Simulation summary

Ca2Ir3As4 [P4mm], -0.75% uniaxial strain along [001] / DFT-PBEsol / strain energy: 0.353 meV atom⁻¹ / σ$_{uniaxial}$ (tensile > 0): -0.813 GPa
fergusonite LuNbO$_{4}$, ε_[010] = +2%, uniaxial / MACE-MPA-0+D3(BJ) (machine-learned potential) / strain energy: 2.785 meV atom⁻¹ / σ$_{uniaxial}$ (tensile > 0): 3.660 GPa